Relaxed structures from a DFT study of interstitial H near the interface of Al2O3 on In-terminated InAs(001)

They can include metastable forms and reference structures, such as a clean host or a free molecule. Learned potentials proposed many of the starting structures, and made any amorphous part.

A periodic cell (Al124As80H5In96O208, charge -1), relaxed in HSE06:
513
Lattice="12.2171 12.2171 0 -12.2171 12.2171 0 -0.1269 -0.2775 28.9809" pbc="T T T"
In 3.298 17.732 0.034
In -5.866 8.762 0.436
In 2.653 12.367 0.354
In -9.573 12.854 0.352
In -0.227 8.983 0.515
In 6.136 15.194 0.548
In -3.199 6.185 0.625
In 6.223 8.739 0.583
In 9.181 11.849 0.645
In -3.244 18.444 0.632
In -0.246 21.387 0.582
In -2.835 11.711 0.753
In -6.041 15.409 0.815
As 1.722 3.117 1.079
As 1.409 16.488 1.486
As 4.352 7.246 1.62
As 4.467 19.612 1.641
As -10.681 10.77 1.726
As 1.471 10.556 1.835
As -1.451 13.602 1.887
As 10.67 13.561 1.893
As 4.386 13.723 1.857
As -4.732 10.527 2.044
As 7.369 10.618 2.004
As -7.462 13.544 1.952
As 7.53 16.807 2.057
As -1.569 19.752 2.134
As -1.538 7.455 2.171
As -4.586 16.916 2.281
H 1.152 5.04 2.62
In 3.129 8.954 3.229
In 3.012 21.317 3.168
In 2.876 15.253 3.348
In 0.077 18.112 3.275
In -9.108 15.044 3.365
In 9.151 15.199 3.354
In 0.019 24.321 3.419
In 5.856 6.199 3.504
In -3.118 9.024 3.5
In 9.023 9.113 3.468
In 0.035 12.073 3.464
In 5.908 12.2 3.457
In -3.012 15.169 3.451
In 5.926 18.29 3.459
In 0.068 5.984 3.571
In -6.086 12.108 3.595
As 1.544 19.745 4.787
As 4.405 4.519 4.942
As -7.728 10.522 4.902
As 4.46 10.56 4.908
As 10.626 10.623 4.932
As -10.731 13.667 4.943
As 7.562 13.687 4.882
As -1.464 16.689 4.925
As 4.422 16.711 4.932
As -1.578 4.458 4.964
As -4.705 7.536 4.982
As 1.539 7.646 4.966
As 7.516 7.597 5.003
As -1.58 10.603 4.971
As -4.555 13.679 5.013
As 1.487 13.669 4.951
In -0.062 21.217 6.348
In -3.15 5.968 6.432
In -9.237 12.084 6.416
In 2.986 12.097 6.447
In 9.063 12.137 6.434
In -6.215 15.21 6.414
In 6.013 15.177 6.416
In -3.117 18.216 6.372
In -0.076 2.939 6.473
In 2.934 6.052 6.511
In -6.197 9.067 6.488
In -0.047 9.07 6.479
In 6.018 9.126 6.501
In -3.082 12.112 6.523
In -0.05 15.143 6.496
In 2.965 18.271 6.466
As -7.704 13.62 7.937
As -4.655 16.713 7.931
As -1.603 19.722 7.925
As 1.436 22.766 7.908
As 1.418 4.477 8.007
As -1.61 7.494 7.952
As 4.536 7.541 8.009
As -4.661 10.591 8.008
As 1.456 10.613 7.996
As 7.548 10.64 8.018
As 4.522 13.623 7.962
As 10.586 13.645 7.978
As -1.585 13.652 8.034
As 1.457 16.699 7.988
As 7.536 16.683 7.966
As 4.538 19.729 8.009
In -9.209 9.094 9.441
In 12.113 12.068 9.431
In 2.966 2.919 9.459
In -0.149 5.953 9.532
In -3.137 9.005 9.479
In 9.075 9.031 9.458
In 3.022 9.103 9.484
In -6.192 12.134 9.515
In -0.076 12.099 9.523
In 2.982 15.14 9.475
In -3.172 15.182 9.482
In 9.053 15.17 9.501
In -6.168 18.202 9.514
In -0.145 18.163 9.484
In 6.039 18.169 9.539
In 6.022 12.146 9.569
As 1.48 7.51 10.899
As 1.481 19.706 10.851
As 1.402 1.396 10.974
As -4.632 7.474 11.042
As 7.571 7.511 11.036
As -1.602 10.536 10.985
As -7.741 10.623 11.027
As 10.602 10.566 10.971
As 1.434 13.641 11.027
As -4.68 13.685 11.038
As -7.715 16.625 11.001
As 4.523 16.593 11.031
As -1.662 4.414 11.11
As 4.466 10.64 11.085
As 7.54 13.701 11.084
As -1.655 16.637 11.074
In 0.013 21.237 12.348
In 2.937 5.969 12.438
In 0.025 9.034 12.43
In 2.926 18.161 12.393
In -6.209 9.017 12.482
In 6 9.033 12.531
In -3.135 12.088 12.456
In 9.092 12.115 12.499
In -9.273 12.183 12.545
In -0.128 2.822 12.586
In 2.922 12.182 12.627
In -6.237 15.142 12.621
In -0.138 15.062 12.584
In -3.13 18.218 12.603
In -3.132 5.993 12.664
In 5.994 15.14 12.701
As -4.729 10.639 13.927
As -1.39 19.718 13.881
As 4.349 19.739 13.876
As 1.42 4.431 14.006
As -1.382 7.489 13.953
As 4.373 7.516 13.966
As 7.48 10.675 13.963
As 1.441 16.64 13.984
As 1.414 22.784 13.964
As 1.333 10.641 14.061
As -1.6 13.446 14.144
As 10.646 13.455 14.209
As -7.767 13.6 14.196
As -4.777 16.753 14.163
As 7.43 16.77 14.248
As 4.429 13.621 14.271
In 9.218 9.15 15.123
In -3.014 9.157 15.179
In -3.503 14.778 15.308
In 8.746 14.808 15.396
In 3.176 3.259 15.528
In -9.294 9.127 15.52
In 2.912 9.178 15.529
In 0.005 18.168 15.504
In -0.015 5.915 15.599
In 5.755 5.99 15.648
In 3.123 15.488 15.611
In 5.616 18.234 15.622
H -4.022 19.961 15.609
H -3.943 7.684 15.681
In -6.354 11.846 15.68
In 5.861 11.882 15.735
In -0.204 23.875 15.706
In -0.313 11.793 15.857
O -5.057 13.52 15.984
O 7.195 13.538 16.022
O -7.491 10.071 16.107
O 4.72 10.064 16.161
O -1.226 22.123 16.238
O -1.243 9.932 16.29
O 4.031 4.976 16.485
O 3.942 17.231 16.533
O -1.344 17.297 16.668
O -1.3 5.15 16.901
O -5.848 7.524 16.883
O 6.39 7.531 16.945
O 1.412 6.65 17.032
O 1.352 18.938 16.973
O 3.764 19.9 17.074
O 3.776 7.657 17.236
Al -7.064 8.741 17.194
Al 5.149 8.732 17.247
O -3.985 9.786 17.242
O 1.277 12.244 17.208
O -11.063 12.291 17.225
O 8.406 9.785 17.299
O -3.235 14.843 17.336
O 2.401 2.603 17.356
O 2.293 14.809 17.399
O 8.916 14.892 17.443
O 1.738 9.555 17.473
O -2.476 19.895 17.525
O 1.75 21.842 17.467
Al 3.062 6.039 17.567
O -2.485 7.726 17.65
Al -4.284 8.04 17.56
Al 7.965 8.066 17.57
O -0.795 13.676 17.622
Al -2.459 18.115 17.638
Al 2.983 18.331 17.626
Al -5.012 13.505 17.743
O -4.097 17.476 17.682
O -0.747 1.837 17.809
Al 7.257 13.565 17.785
Al -1.552 21.419 17.819
Al 0.931 1.684 17.945
Al -2.413 5.965 17.878
Al -1.445 9.152 17.855
O -6.25 12.24 17.916
O 6.016 12.272 17.942
O -4.048 5.345 17.959
Al 0.889 13.803 17.973
Al 1.292 20.296 18.112
Al 1.364 8.011 18.169
Al -10.375 11.14 18.374
Al 1.889 11.076 18.355
O -3.596 12.612 18.376
Al -3.575 10.89 18.519
Al 8.683 10.97 18.547
O 8.665 12.688 18.452
Al -4.008 15.935 18.468
O -6.579 9.584 18.616
O 5.777 9.609 18.597
Al -2.26 13.873 18.587
O -5.524 14.981 18.633
Al 8.193 15.974 18.622
Al 9.992 13.986 18.716
O -1.817 10.597 18.8
O 10.44 10.687 18.787
O 6.708 14.98 18.75
O -0.212 8.395 18.933
O 3.448 11.372 18.921
O -8.815 11.49 18.921
O -0.254 20.704 18.875
Al 2.954 3.123 18.978
O 2.644 4.865 18.97
Al -7.15 11.2 18.991
Al 5.129 11.203 19.005
Al 2.778 15.316 19.048
O 2.538 17.061 18.974
O 2.444 19.541 19.229
O -4.708 7.719 19.279
O 7.627 7.657 19.311
O 2.389 7.347 19.423
O -6.689 17.326 19.383
O 5.499 17.336 19.387
O -2.291 18.05 19.384
O 1.61 2.13 19.606
O -2.161 5.935 19.624
O 1.438 14.296 19.647
O 0.794 11.462 19.816
O -3.1 15.111 19.764
O -2.972 3.066 19.88
Al -5.811 6.464 19.869
Al 6.369 6.492 19.859
O -11.435 11.532 19.865
O -4.203 10.193 19.965
O 8.036 10.233 19.956
Al -6.4 15.737 19.988
Al 5.702 15.739 20.002
Al -1.008 11.452 20.109
Al 11.196 11.519 20.141
O -7.969 14.848 20.105
O 4.148 14.832 20.075
Al -5.671 9.103 20.177
Al 6.58 9.172 20.219
O -1.573 13.102 20.188
O -0.745 15.661 20.161
O 0.187 18.447 20.245
O 5.29 7.819 20.322
O 10.624 13.159 20.297
O 0.253 6.123 20.43
O -6.956 7.754 20.359
Al -1.124 17.293 20.431
Al 1.851 17.866 20.425
Al 1.989 5.694 20.454
Al -0.608 20.071 20.532
Al 3.552 20.069 20.503
O -0.631 3.363 20.555
Al -1.069 4.993 20.598
Al -0.575 7.772 20.594
Al 3.59 7.888 20.595
Al -3.209 18.922 20.669
O -6.685 10.728 20.776
O 5.566 10.771 20.766
O -2.34 20.438 20.849
Al -3.112 6.539 21.038
Al 0.896 2.796 21.071
O -2.32 8.104 21.084
Al 0.537 14.964 21.139
O -9.255 9.377 21.151
Al -2.143 14.533 21.188
O -4.753 18.294 21.191
O -4.755 6.035 21.266
O 3.032 9.405 21.263
Al 1.599 12.11 21.324
Al -2.11 2.374 21.385
Al -3.308 9.689 21.433
Al 8.923 9.765 21.425
Al -10.661 12.139 21.391
O 3.172 6.464 21.541
O -1.627 10.518 21.488
O 10.599 10.554 21.511
O -6.217 13.254 21.522
O -5.439 15.782 21.469
O 6.549 15.813 21.533
O 3.015 18.699 21.479
O 1.826 4.198 21.607
O -8.909 12.284 21.61
O 3.342 12.27 21.575
Al -7.916 13.817 21.646
O 1.502 16.442 21.559
O 5.907 13.361 21.735
Al 4.199 13.879 21.668
O -2.055 17.92 21.778
O -4.883 8.763 21.931
O 7.384 8.793 21.922
Al -8.155 10.6 21.904
Al 4.13 10.663 21.921
O 0.263 20.514 21.932
O -2.084 5.383 21.999
O 0.324 8.264 21.977
O 0.851 1.377 22.093
O 0.973 13.513 22.104
Al -5.647 11.682 22.206
Al 6.609 11.84 22.317
O -3.375 13.885 22.327
O 8.771 13.858 22.309
O 0.86 10.898 22.374
O -3.956 11.109 22.374
O 8.254 11.163 22.376
O 0.867 23.129 22.434
Al 1.704 9.337 22.502
Al -5.093 14.359 22.47
O -0.935 14.956 22.48
Al 1.669 21.503 22.465
Al -5.067 17.348 22.636
Al -5.286 5.077 22.695
Al 7.115 14.551 22.704
O 3.639 14.939 22.897
O -1.197 2.978 22.996
Al 4.148 6.362 22.982
Al -0.765 10.736 23.033
O -8.095 14.813 23.03
O -6.834 17.335 22.99
O 5.155 17.36 23.028
Al 3.92 18.61 22.974
O -7.413 7.86 23.139
Al -0.775 22.974 23.063
O 4.884 7.899 23.163
O -6.943 11.031 23.183
O 5.366 10.967 23.191
Al 1.35 16.775 23.329
Al 1.722 4.577 23.409
Al -5.7 8.069 23.357
Al 6.587 8.159 23.388
Al -3.212 12.388 23.41
Al 8.985 12.419 23.448
O -3.581 16.699 23.372
O -4.161 3.934 23.471
O 0.325 5.604 23.464
O -9.214 10.193 23.502
O -1.353 12.375 23.487
O 10.857 12.418 23.467
Al -1.874 17.493 23.542
O 0.01 17.865 23.459
Al -0.129 1.652 23.616
Al -1.417 4.95 23.629
O 2.998 10.409 23.617
Al -0.057 13.786 23.573
O -5.08 12.805 23.67
Al 0.118 7.466 23.81
O 1.826 8.24 23.831
O 7.196 12.836 23.833
Al -0.01 19.709 23.802
O 1.782 20.32 23.759
O -4.983 6.528 23.949
Al 4.605 15.92 23.923
O -4.939 18.836 23.938
Al -7.212 15.924 24.016
O 2.725 17.716 24.029
O 3.068 5.534 24.129
O -5.527 15.189 24.058
O -0.693 21.585 24.138
O 1.191 3.12 24.224
O -1.596 6.727 24.248
O -0.715 9.419 24.173
O 6.032 14.944 24.225
O 0.97 15.327 24.247
O -1.821 19.128 24.308
Al -8.134 11.207 24.425
Al 4.243 11.313 24.457
O -5.647 9.029 24.91
Al -3.846 15.849 24.91
O 6.583 9.097 24.975
O 8.949 11.347 24.97
O -3.377 11.438 25.001
Al 2.621 21.248 25.03
Al 2.61 9.199 25.11
O -8.697 12.637 25.074
O 4.446 12.882 25.107
O 0.588 0.893 25.156
Al -3.882 3.635 25.154
O -2.174 4.236 25.248
O 0.614 13.099 25.231
O -2.09 16.369 25.191
Al -5.438 13.414 25.273
Al 6.398 13.511 25.33
Al -4.777 10.426 25.496
Al 7.489 10.501 25.551
O 4.408 16.742 25.576
O 0.413 7.611 25.678
O -3.863 14.198 25.738
O -7.479 16.606 25.658
Al 3.257 18.099 25.717
Al -4.972 18.555 25.709
O 0.41 19.784 25.689
O 3.568 19.863 25.737
Al 1.311 2.404 25.804
Al 3.822 5.992 25.829
Al -4.883 6.391 25.764
O 3.5 7.825 25.838
O -8.047 10.031 25.752
O 4.197 10.178 25.801
Al 1.286 14.667 25.841
Al -0.281 9.342 25.901
O 8.112 14.249 25.899
Al -0.261 21.477 25.882
O 1.43 22.309 25.902
Al -1.684 6.911 25.981
O 1.367 10.214 26.026
O -5.925 11.704 26.024
Al -1.924 19.149 26.04
Al -7.029 8.412 26.147
Al 5.154 8.49 26.123
O -4.843 16.803 26.073
O 6.427 11.745 26.24
O -6.682 14.237 26.197
O 7.23 16.835 26.166
O 5.622 6.779 26.266
Al -11.485 11.727 26.276
O -3.41 7.067 26.42
O -0.814 23.128 26.368
O -0.94 11.016 26.477
Al 0.614 11.82 26.457
Al -8.241 13.501 26.46
O -3.617 19.337 26.511
O -6.3 6.913 26.587
Al 9.729 11.178 26.567
Al -2.637 11.279 26.631
Al 4.067 13.578 26.678
O 2.732 14.571 26.706
O -9.44 14.705 26.736
Al -1.293 16.269 26.744
Al 5.615 16.252 26.749
Al -1.292 4.061 26.796
O 5.6 14.449 26.793
O 0.16 3.085 26.913
O 2.418 5.606 26.942
O -0.684 5.707 26.939
O -1.502 8.458 26.871
O -3.838 9.964 26.91
Al -6.226 15.881 26.875
O -1.577 20.675 26.875
O 8.407 10.024 26.969
O 0.218 15.417 26.989
O -0.899 17.972 26.998
Al 0.908 6.622 27.081
Al -7.222 10.97 27.067
Al 5.111 10.963 27.141
O 2.201 17.893 27.109
Al 0.668 18.863 27.184
Al -3.52 14.2 27.51
Al 8.688 14.003 27.575
Al -3.103 8.559 27.689
O -6.705 9.429 27.689
O 5.528 9.358 27.707
O 9.575 12.473 27.706
O -2.195 2.919 27.805
O 4.03 12.157 27.795
O -8.155 12.257 27.758
O -11.27 12.544 27.813
O -3.12 12.491 27.818
Al -3.16 20.839 27.802
O -2.089 15.127 27.859
O 0.93 12.625 28.027
O -5.011 14.89 28.077
In 2.912 4.035 28.232
H -2.794 5.155 28.17
H -3.038 17.294 28.197
O -7.231 16.222 28.322
O 4.99 16.501 28.39
O 0.961 7.621 28.456
In -0.447 1.812 28.611
O 0.84 19.856 28.55
In -0.191 14.4 28.825
O -4.152 7.738 28.889
O -2.132 9.737 28.901
O 7.559 13.795 28.854
O -4.243 20.003 28.973
O -2.195 22.006 28.959
